{"formula": "Rb2Pu2HfS6", "sg": "C2/m", "xc": "r2SCAN+rVV10", "average partial charge on rubidium by Bader partitioning [e]": 0.82, "average partial charge on plutonium by Bader partitioning [e]": 1.82, "average partial charge on hafnium by Bader partitioning [e]": 2.26, "average partial charge on sulfur by Bader partitioning [e]": -1.26}
{"formula": "LiIn", "sg": "Fd-3m", "xc": "r²SCAN", "average partial charge on lithium by Bader partitioning [e]": 0.87, "average partial charge on indium by Bader partitioning [e]": -0.87}
{"formula": "FeRhPt3", "sg": "Cmcm", "xc": "r²SCAN", "average partial charge on iron by Bader partitioning [e]": 0.97, "average partial charge on rhodium by Bader partitioning [e]": 0.03, "average partial charge on platinum by Bader partitioning [e]": -0.33}
{"formula": "ScIr2B2", "sg": "I4/mmm", "xc": "r²SCAN", "average partial charge on scandium by Bader partitioning [e]": 1.71, "average partial charge on iridium by Bader partitioning [e]": -0.81, "average partial charge on boron by Bader partitioning [e]": -0.05}
{"formula": "CoSF", "sg": "P2/m", "xc": "r²SCAN", "average partial charge on cobalt by Bader partitioning [e]": 1.15, "average partial charge on sulfur by Bader partitioning [e]": -0.38, "average partial charge on fluorine by Bader partitioning [e]": -0.77}
{"formula": "Zr2RhGa2", "sg": "P4/mbm", "xc": "r²SCAN", "average partial charge on zirconium by Bader partitioning [e]": 1.47, "average partial charge on rhodium by Bader partitioning [e]": -1.22, "average partial charge on gallium by Bader partitioning [e]": -0.86}
{"formula": "La3Au3Bi4", "sg": "I-43d", "xc": "r2SCAN+rVV10", "average partial charge on lanthanum by Bader partitioning [e]": 1.60, "average partial charge on gold by Bader partitioning [e]": -1.04, "average partial charge on bismuth by Bader partitioning [e]": -0.41}
{"formula": "Y2Fe6Co6P7", "sg": "P-6", "xc": "r²SCAN", "average partial charge on yttrium by Bader partitioning [e]": 1.71, "average partial charge on iron by Bader partitioning [e]": 0.41, "average partial charge on cobalt by Bader partitioning [e]": -0.01, "average partial charge on phosphorus by Bader partitioning [e]": -0.83}
{"formula": "CaPdIn2", "sg": "Cmcm", "xc": "r²SCAN", "average partial charge on calcium by Bader partitioning [e]": 1.38, "average partial charge on palladium by Bader partitioning [e]": -1.15, "average partial charge on indium by Bader partitioning [e]": -0.12}
{"formula": "SrGe2As2", "sg": "R-3m", "xc": "r2SCAN+rVV10", "average partial charge on strontium by Bader partitioning [e]": 1.36, "average partial charge on germanium by Bader partitioning [e]": 0.36, "average partial charge on arsenic by Bader partitioning [e]": -1.04}
{"formula": "IrBr3", "sg": "C2/m", "xc": "r2SCAN+rVV10", "average partial charge on iridium by Bader partitioning [e]": 0.68, "average partial charge on bromine by Bader partitioning [e]": -0.23}
{"formula": "PdPtAl3", "sg": "P3m1", "xc": "r²SCAN", "average partial charge on palladium by Bader partitioning [e]": -2.39, "average partial charge on platinum by Bader partitioning [e]": -3.46, "average partial charge on aluminum by Bader partitioning [e]": 1.95}
{"formula": "K3NdSi2O7", "sg": "P6_3/mcm", "xc": "r²SCAN", "average partial charge on potassium by Bader partitioning [e]": 0.86, "average partial charge on neodymium by Bader partitioning [e]": 2.27, "average partial charge on silicon by Bader partitioning [e]": 3.31, "average partial charge on oxygen by Bader partitioning [e]": -1.64}
{"formula": "BaCuIn4", "sg": "Cmcm", "xc": "r²SCAN", "average partial charge on barium by Bader partitioning [e]": 1.14, "average partial charge on copper by Bader partitioning [e]": -0.48, "average partial charge on indium by Bader partitioning [e]": -0.17}
{"formula": "delafossite CuInO2", "xc": "r²SCAN", "average partial charge on copper by Bader partitioning [e]": 0.57, "average partial charge on indium by Bader partitioning [e]": 1.96, "average partial charge on oxygen by Bader partitioning [e]": -1.27}
{"formula": "LaPt2Al9", "sg": "I4_1/amd", "xc": "r²SCAN", "average partial charge on lanthanum by Bader partitioning [e]": 1.34, "average partial charge on platinum by Bader partitioning [e]": -4.19, "average partial charge on aluminum by Bader partitioning [e]": 0.78}